Computed values

1. Ba7SeS5 [Cmcm]: r²SCAN+rVV10 cell volume per atom 34.4 Å³ per atom